DD-RSH-CAM predicts that the point defect F_O in beta-PtO2 (remark: further charges may be stable) has an E(+1/0) - E_VBM of 1.50 eV and an E_CBM - E(+1/0) of 0.52 eV.

hybrid DFT (HSE06) gives the point defect N_O in natrotantite (Ta4Na2O11) (reduced coordinates (0.75, 0, 0.25), position 18e) (remark: further charges may be stable) an E(+3/+2) - E_VBM of 1.29 eV, an E_CBM - E(+3/+2) of 3.72 eV, an E(+2/+1) - E_VBM of 2.20 eV, an E_CBM - E(+2/+1) of 2.81 eV, an E(+1/-1) - E_VBM of 2.29 eV and an E_CBM - E(+1/-1) of 2.72 eV.

r2SCAN+rVV10 with HSE06 band edges predicts that the point defect H_i in HgMgSe2 (P3m1) has an E(+1/0) - E_VBM of 1.14 eV and an E_CBM - E(+1/0) of 0.01 eV.

hybrid DFT (HSE06) predicts that the point defect W_Sb in BiSb3O9 (P21/m) (2a site at (0, 0, 0)) has an E(+1/0) - E_VBM of 3.26 eV, an E_CBM - E(+1/0) of 0.43 eV, an E(0/-1) - E_VBM of 3.49 eV and an E_CBM - E(0/-1) of 0.19 eV.

hybrid DFT (HSE06) predicts that S on P's site next to a vacancy of Ga in zinc-blende GaP (F-43m) has an E(0/-1) - E_VBM of 0.56 eV, an E_CBM - E(0/-1) of 1.68 eV, an E(-1/-2) - E_VBM of 0.80 eV and an E_CBM - E(-1/-2) of 1.43 eV.

r2SCAN+rVV10 with HSE06 band edges gives the point defect Er_i in ErPrH2Cl4 (P-6m2) (remark: further charges may be stable; 4f levels left out) an E(+3/+2) - E_VBM of 2.89 eV, an E_CBM - E(+3/+2) of 2.11 eV, an E(+2/+1) - E_VBM of 3.84 eV and an E_CBM - E(+2/+1) of 1.16 eV.

r2SCAN with HSE06 band edges gives the point defect v_V in scheelite-type VYO4 (I41/a) (remark: further charges may be stable) an E(0/-1) - E_VBM of 2.48 eV, an E_CBM - E(0/-1) of 1.92 eV, an E(-1/-2) - E_VBM of 2.49 eV, an E_CBM - E(-1/-2) of 1.91 eV, an E(-2/-5) - E_VBM of 3.16 eV and an E_CBM - E(-2/-5) of 1.24 eV.

hybrid DFT (HSE06) predicts that N on O's site in Zn3O(SO4)2 (P21/m) (site 2e at 0.13 0.25 0.01) has an E(+1/0) - E_VBM of 0.56 eV, an E_CBM - E(+1/0) of 5.06 eV, an E(0/-1) - E_VBM of 1.79 eV and an E_CBM - E(0/-1) of 3.83 eV.